[r²SCAN] InGaZnO4 (amorphous), In atom (bonded to 6 O at 2.07 to 2.35 Å), quenched sample no. 7, free of defects (remark: such values missed their lab check, which had only other elements; a learned potential made the glass): ¹¹⁵In quadrupolar coupling constant C_Q = -270 MHz, EFG tensor asymmetry = 0.66
[rev-vdW-DF2] Al-terminated Al3Ti(110) with an adlayer of CH3CH(CH3)O, supercell area of 1.4 nm² (remark: not checked against measurements; the surface itself rearranges; at best metastable in rev-vdW-DF2; may be far too high, as forms that rebuild the surface were set aside): E_f/adsorbate (mean) at 7.1 per nm², gas references CH4, H2O and H2 = 1.74 eV
[rev-vdW-DF2] CF3C(O)2CHC(CF3)O adsorbed on Ir(111) (remark: this method missed its lab check): formation energy (gas-phase reference states: H2O, CH4, HF, H2) = 9.19 eV
[PBEsol ΔSCF on r²SCAN+rVV10 geometries] hydroxylated α-Al2O3 (0001) facet with bridge-bonded OH at a surface concentration of 15.3/nm², surface O atom (bonded to 2 Al, and to Ta of the adsorbate; level with the adsorbate-free surface's top heavy atom) beside the adsorbed product of the step O-H* + TaCl5 → O-TaCl4* + HCl, adsorption density 0.73 nm⁻² (remark: its lab check passed, but had no case like this; the product may have lower forms): binding energy Eb of the oxygen 1s level with respect to the vacuum level of the surface without adsorbates (calibrated to one measured line) = 534.79 eV, O 1s binding energy shift relative to the substrate peak = 0.45 eV
[r²SCAN+rVV10] amorphous HfO2 surface bearing 6.7 OH groups per nm², inhibitor layer of pyridine (bound by pyridine → pyridine*), 1.19 nm² supercell, coverage of 0.8 molecules/nm² (remark: one patch of a glass that a learned potential made; this layer may not form): highest occupied state of the slab referenced to the vacuum level = -5.29 eV, E_LUMO of the slab relative to E_vac = -2.08 eV
[HSE06 ΔSCF on r²SCAN+rVV10 geometries] Si(100)-(2×1), with one OH and one H on each dimer, and every OH on the same side of the row, Zr atom (bonded to 4 Cl, and to 2 O of the surface) of intact adsorbed ZrCl4, coverage 0.85 per nm² (remark: not checked against measurements; less sure, as electrons probably drifted into a level that the hole pulls down; less sure for a transition metal in a compound): Zr 3d5/2 XPS peak shift in binding energy, referenced to Zr with 4 bonded Cl neighbours in ZrCl4 vapour = -2.63 eV
[r²SCAN] O_i defect in amorphous In-Ga oxide, cation ratio In:Ga = 1:2, charge -2, as an oxide ion, with O bonded to Ga at 1.98 Å, Ga at 2.08 Å, In at 2.21 Å, In at 2.46 Å (remark: a learned potential made the glass): harmonic frequency of the defect's highest localized mode with the host clamped = 476 1/cm, Bader charge of that O = -1.32 e
[r²SCAN] Cu-site Zn at the symmetric tilt grain boundary with (101) boundary plane and [010] tilt axis in θ-CuAl2, substitutional at a Cu site 2.0 Å from the GB plane, one solute per 0.92 nm² (remark: not checked against measurements; a lower structure of the clean boundary exists): segregation energy E_seg (zero: solute substituting in bulk CuAl2, negative: bound) = 0.04 eV
[HSE06+D3(BJ)//r²SCAN+rVV10] a 4-atom Nb cluster on monolayer h-BN, unreacted with the surface (remark: the same calculation in r2SCAN+rVV10 missed its lab check): energy of the heaped or upright form less the flat-lying form = 0.49 eV
[rev-vdW-DF2] reaction CCCC* → 2 C2* on Ni-terminated δ-Ni2Si(100) (axes b < a < c): breaking C–C bond length in the transition state = 2.05 angstrom, ν‡ (magnitude of the imaginary frequency, fixed slab) = 428 1/cm, transition-state net Bader charge of the adsorbate = -3.33 e, ZPE correction to the forward barrier = -0.05 eV
[r²SCAN with HSE06 band edges] rhombohedral barium metatitanate, potassium at an interstitial site (remark: a lower state may be missing; a further charge may be stable): only stable charge state q = 1 e
[r²SCAN ΔSCF on r²SCAN+rVV10 geometries] (0001)-oriented crystalline SiO2 (α-quartz) with 9.7 geminal surface hydroxyls per nm², Sn atom (in C8H26N4Sn; bonded to 4 N, and to O of the surface) of reacted Sn(NMe2)4 (turned into C8H26N4Sn (with H2 from the slab, on O)), adsorption density 0.70 nm⁻² (remark: its lab check passed, but had no case like this; its calibration, in a metal, may not carry over; other products may be lower): binding energy Eb of the tin 3d5/2 level with respect to the vacuum level of the surface without adsorbates (calibrated to one measured line) = 492.98 eV
[PW6B95-D3(BJ)//ωB97X-D3(BJ)] intermediate of the gas-phase ligand exchange Cu(iPr-amd) + AlH(CH3)2 → CuH + Al(iPr-amd)(CH3)2, singlet, with both the old and the new bonds; iPr-amd: N,N'-diisopropylacetamidinate (remark: not checked against measurements): H_rel (298 K, separated reactants as zero) = -262.7 kJ/mol
[ωB97M-V/SMD//B3LYP-D4] aqueous-phase Ge-O bond scission by HCl in the SiGe oxide model cluster Ge(OH)3-OSi(OH)3, extra explicit H2O: 3, etchant: 1 mol/L, preassociated, mechanism: associative (remark: this method missed its lab check): electronic energy of the pre-reaction complex with respect to the separated reactants = -68.6 kJ/mol, electronic energy of TS1 (Ge–Cl bond formation) relative to the isolated reactants = -63.6 kJ/mol, ΔEel (separated reactants → INT1 adduct) = -63.4 kJ/mol, electronic energy of the second transition state (hydrogen transfer) with respect to the isolated reactants = -42.1 kJ/mol, electronic energy change on forming the second intermediate (an adduct) from the isolated reactants = -46.2 kJ/mol, electronic energy of TS3 (Ge-O bond cleavage) relative to the separated reactants = -38.2 kJ/mol
[r²SCAN] β-trisilicon tetranitride, substitutional rhenium on the silicon site, total spin moment of 0 μB in the -1 charge state and 1 μB in the -2 charge state, with a metastable structure in the -2 charge state (remark: one charge is never the lowest (negative U)): configuration coordinate displacement ΔQ for the -1/-2 transition = 3.85 amu^½ Å, max. atomic displacement, -1/-2 = 0.26 angstrom
[r²SCAN+rVV10] polar orthorhombic Hf0.5Zr0.5O2 doped with 6.25% Y (cation-site basis) with both compensating (1.56%) and uncompensated (1.56%) vacancies on the O sites, stress-free, Hf15Zr15Y2O62 SQS supercell, one configuration: mean Bader charge on Y atoms = 2.24 e, mean Bader charge on Hf atoms = 2.72 e, mean Bader charge on Zr atoms = 2.61 e, mean Bader charge on O atoms = -1.36 e
[HISS] monoclinic zirconium(IV) oxide, substitutional silicon on the zirconium site, total spin moment of 0 μB in the 0 charge state and 1 μB in the -1 charge state, with a metastable structure in the 0 charge state (remark: this method missed its lab check): acceptor level (0/1-) above Ev = 5.05 eV, acceptor level (0/1-) below Ec = 1.09 eV
[ωB97M-V//ωB97X-D3(BJ)] gas-phase dissociative ionization e⁻ + Se(NMe2) → Se + NMe2⁺ + 2 e⁻ (remark: not checked against measurements; a ground state's spin is unsure; the ion is taken intact, though it has a lower isomer): 0 K thermochemical threshold energy = 11.27 eV
[B2GP-PLYP-D3(BJ)//ωB97X-D3(BJ)] gas-phase DEA pathway of Ru(CO)3(N2) with Ru(CO)3⁻ as the ionic fragment and N2 as the neutral fragment (remark: not checked against measurements): 0 K thermochemical threshold energy = -1.02 eV
[PW6B95-D3(BJ)//ωB97X-D3(BJ)] product complex of the gas-phase reaction RuCp2 + SiH(NH2)3 → RuHCp + Si(NH2)3(cyclo[CHCHCHCHCH]), singlet; second reactant: a molecular model of a hydride on nitride; surface modeled: silicon nitride (remark: not checked against measurements): H_rel (298 K, separated reactants as zero) = 90.8 kJ/mol
[PBEsol] tungsten silicide, step running along the [3-31] direction on the (110) facet, C11b structure, unreconstructed, one layer high, from the vicinal (3 2 -3) surface with terraces 5.7 Å wide (remark: such dipoles came out smaller than the few measured ones): step dipole moment per repeat unit (positive when it reduces the work function) = -0.058 D
[ωB97M-V//ωB97X-D3(BJ)] the gas-phase ion-pair formation e⁻ + TiF2(NH3) → TiF2⁻ + NH3⁺ + e⁻ (remark: not checked against measurements): 0 K thermochemical threshold energy = 10.25 eV
[rev-vdW-DF2] the reaction SiICH3* → SiCH3* + I* on Si-terminated Mo3Si(110) (remark: this method missed its lab check): transition-state energy relative to the adsorbed reactant = 0.06 eV
[r²SCAN] excess Ru atom in non-crystalline Nb2O5, q = +4, midgap Fermi level, mean over the most stable site in each supercell (remark: not checked against measurements; a learned potential made the glass; the glass settled further in some cells): solution energy with respect to elemental bulk Ru = -0.17 eV, solution energy relative to an isolated Ru atom = -6.44 eV